{"formula": "trigonal YbFeTeO6", "sg": "No. 163", "xc": "HSE06", "calculated band gap [eV]": 3.57}
{"formula": "orthorhombic Mg(BH4)2 (magnesium borohydride)", "sg": "No. 22", "xc": "HSE06", "calculated band gap [eV]": 7.73}
{"formula": "Tl3Y2BiS6", "sg": "C2/m", "xc": "r2SCAN+rVV10", "calculated band gap [eV]": 1.24}
{"formula": "monoclinic MnH2P3O10·2H2O", "sg": "No. 13", "xc": "HSE06", "calculated band gap [eV]": 3.55}
{"formula": "monoclinic SmEr3S6", "sg": "No. 11", "xc": "HSE06", "remark": "4f levels left out", "calculated band gap [eV]": 1.83}
{"formula": "FrTa(PO4)2", "sg": "C2/m", "xc": "HSE06", "calculated band gap [eV]": 5.07}
{"formula": "monoclinic Rb3Y2PuSe6", "sg": "No. 12", "xc": "HSE06", "calculated band gap [eV]": 2.30}
{"formula": "monoclinic La2CuRhO6", "sg": "No. 11", "xc": "HSE06", "calculated band gap [eV]": 0.61}
{"formula": "rhombohedral Rb4Y3PuO8", "sg": "No. 166", "xc": "HSE06", "calculated band gap [eV]": 2.06}
{"formula": "orthorhombic BaDy2Se4", "sg": "No. 62", "xc": "HSE06", "remark": "4f levels left out", "calculated band gap [eV]": 2.09}
{"formula": "monoclinic Fe3Co2Pt4", "sg": "No. 12", "xc": "HSE06", "calculated band gap [eV]": 0.00}
{"formula": "monoclinic C10H14AgNO6S", "sg": "No. 4", "xc": "HSE06", "calculated band gap [eV]": 3.17}
{"formula": "orthorhombic Y3MgIr3Zn2", "sg": "No. 38", "xc": "r2SCAN", "calculated band gap [eV]": 0.00}
{"formula": "BiZrNbO6", "sg": "P-31c", "xc": "HSE06", "calculated band gap [eV]": 3.00}
{"formula": "Sc4CSe2S", "sg": "P2/m", "xc": "HSE06", "calculated band gap [eV]": 0.00}
{"formula": "orthorhombic CaPtPb", "sg": "No. 62", "xc": "HSE06", "calculated band gap [eV]": 0.00}
{"formula": "orthorhombic C5H4Cl2N2O", "sg": "No. 33", "xc": "HSE06", "calculated band gap [eV]": 4.98}
{"formula": "trigonal Li2Mg(SeO3)2", "sg": "No. 147", "xc": "r2SCAN+rVV10", "calculated band gap [eV]": 4.33}
{"formula": "Y2Cu2SnSi", "sg": "P-6m2", "xc": "HSE06", "calculated band gap [eV]": 0.00}
{"formula": "rhombohedral MnAuSe2", "sg": "No. 166", "xc": "HSE06", "calculated band gap [eV]": 0.00}
{"formula": "Sr6N3H2Br", "sg": "P-3m1", "xc": "r2SCAN", "calculated band gap [eV]": 2.21}
{"formula": "orthorhombic Sr2MnTiO5", "sg": "No. 46", "xc": "HSE06", "calculated band gap [eV]": 1.91}
{"formula": "monoclinic Sr2CuTaO6", "sg": "No. 12", "xc": "HSE06", "calculated band gap [eV]": 1.63}
{"formula": "CrV2Te6", "sg": "C2/m", "xc": "HSE06", "calculated band gap [eV]": 0.00}
{"formula": "tetragonal SrLaVO4", "sg": "No. 107", "xc": "GW (G0W0 from HSE06)", "calculated band gap [eV]": 2.42}
{"formula": "LiCdAsS4", "sg": "I-4", "xc": "r2SCAN+rVV10", "calculated band gap [eV]": 2.38}
{"formula": "FrRb2PtO4", "sg": "Immm", "xc": "HSE06", "calculated band gap [eV]": 2.17}
{"formula": "tetragonal Cs2SrPbBr6", "sg": "No. 123", "xc": "HSE06", "calculated band gap [eV]": 2.86}
{"formula": "monoclinic BaPm2F8", "sg": "No. 12", "xc": "HSE06", "remark": "4f levels left out", "calculated band gap [eV]": 9.24}
{"formula": "triclinic TlPd(SO4)2", "sg": "No. 2", "xc": "r2SCAN", "calculated band gap [eV]": 1.08}
{"formula": "tetragonal Ag2CoBr4", "sg": "No. 121", "xc": "HSE06", "calculated band gap [eV]": 3.17}
{"formula": "cubic ScAlF6", "sg": "No. 225", "xc": "GW (G0W0 from r2SCAN)", "calculated band gap [eV]": 12.47}